The (110) facet of IrMoO₅ (iridium molybdenum oxide) (#38) (film thickness 6.8 Å) was studied in PBEsol, where its density of states N(E) averaged over approximately EF ± 0.2 eV equals 0.340 states/eV per atom.
The (100) facet of Ti₂SeS (#44) (film thickness 9.9 Å) was studied in rVV10, where its density of states N(E) averaged over approximately EF ± 0.2 eV equals 0.817 states/eV per atom.
Within r2SCAN, the (110) facet of LaIrP (lanthanum iridium phosphide) (#109) (film thickness 7.3 Å) is found to have a density of states N(E) averaged over approximately EF ± 0.2 eV of 0.470 states/eV per atom.
CdNiO2 (P3m1) was studied in LDA, where its density of states N(E) averaged over approximately EF ± 0.2 eV equals 0.638 states/eV per atom, its average vF equals 1.794 10⁵ m/s, its spin polarization near EF equals -65.39 % and its largest atomic spin magnetic moment equals 1.326 Bohr magnetons.
Within r2SCAN, a two-dimensional (2D) nanosheet of vanadium diselenide (#164) (layer count 1) is found to have a density of states N(E) averaged over approximately EF ± 0.2 eV of 0.444 states/eV per atom, a spin polarization near EF of 38.29 % and a largest atomic spin magnetic moment of 1.167 Bohr magnetons.
Within PBE+D3+SOC, hexagonal gallium(II) telluride (#194) is found to have a density of states N(E) averaged over approximately EF ± 0.2 eV of 0.026 states/eV per atom.
The (0001) surface of Mg3Sn (P63/mmc) (15.6 Å film) was studied in PBE (remark: doubtful), where its density of states N(E) averaged over approximately EF ± 0.2 eV equals 0.387 states/eV per atom.
The (11-20) facet of CoFe intermetallic (#166) (film thickness 5.1 Å) was studied in PBE, where its density of states N(E) averaged over approximately EF ± 0.2 eV equals 1.183 states/eV per atom, its spin polarization near EF equals -69.37 % and its largest atomic spin magnetic moment equals 2.925 Bohr magnetons.
The (100) facet of PdCu₅ intermetallic (#12) (film thickness 12.7 Å) was studied in PBEsol, where its density of states N(E) averaged over approximately EF ± 0.2 eV equals 0.370 states/eV per atom.
SnPb₂SiCGe₃ (#38) was studied in PBEsol, where its density of states N(E) averaged over approximately EF ± 0.2 eV equals 0.154 states/eV per atom.
Within PBEsol, the (001) facet of ZrNb intermetallic (#11) (film thickness 22.6 Å) is found to have a density of states N(E) averaged over approximately EF ± 0.2 eV of 1.385 states/eV per atom.
Sn₂Ge₂C (#8) was studied in r2SCAN (remark: doubtful), where its density of states N(E) averaged over approximately EF ± 0.2 eV equals 0.071 states/eV per atom.
Within WC, the (11-20) facet of MgPtO₂ (magnesium platinum oxide) (#166) (film thickness 7.4 Å) is found to have a density of states N(E) averaged over approximately EF ± 0.2 eV of 0.906 states/eV per atom.
The (111) surface of LuGa3 (Pm-3m) (4.8 Å film) was studied in r2SCAN (remark: doubtful), where its density of states N(E) averaged over approximately EF ± 0.2 eV equals 0.452 states/eV per atom.
Within PBE, Ag₂CuSn intermetallic (#11) is found to have a density of states N(E) averaged over approximately EF ± 0.2 eV of 0.243 states/eV per atom.
gamma-TiCu (#129) was studied in LDA, where its density of states N(E) averaged over approximately EF ± 0.2 eV equals 0.600 states/eV per atom and its average vF equals 3.856 10⁵ m/s.